[ωB97M-V//ωB97X-D3(BJ)] the gas-phase dissociation AlH3(py)⁻ → AlH3⁻ + pyridine, py: pyridine (remark: not checked against measurements): energy of dissociation at 0 K = 1.80 eV
[ωB97M-V//ωB97X-D3(BJ)] gas-phase reaction CH₂OH⁻ → CH₂ + OH⁻, parent molecule: hydroxymethyl radical (remark: not checked against measurements; the ion is at best metastable): energy of dissociation at 0 K = 2.64 eV
[ωB97M-V//ωB97X-D3(BJ)] the gas-phase dissociation SiCl2(PMe3)⁺ → SiCl2⁺ + PMe3 (remark: not checked against measurements): energy of dissociation at 0 K = 3.49 eV
[ωB97M-V//ωB97X-D3(BJ)] gas-phase dissociation MoO2Cl2(SMe2)⁺ (rearranged) → MoO2Cl(SMe2) + Cl⁺ (remark: not checked against measurements): energy of dissociation at 0 K = 7.93 eV
[ωB97M-V//ωB97X-D3(BJ)] the gas-phase dissociation TeMe(vinyl)⁺ → Te(vinyl) + CH3⁺ (remark: not checked against measurements): energy of dissociation at 0 K = 4.25 eV
[ωB97M-V//ωB97X-D3(BJ)] reaction SOCl⁺(g) → SO(g) + Cl⁺(g) (remark: not checked against measurements): energy of dissociation at 0 K = 5.86 eV
[ωB97M-V//ωB97X-D3(BJ)] gas-phase reaction HfCl₃(NiPr₂)⁻ → HfCl₂(NiPr₂)⁻ + Cl (remark: not checked against measurements): energy of dissociation at 0 K = 5.21 eV
[ωB97M-V//ωB97X-D3(BJ)] the gas-phase dissociation NI⁺ → N⁺ + I (remark: not checked against measurements; spin-contaminated): energy of dissociation at 0 K = 6.25 eV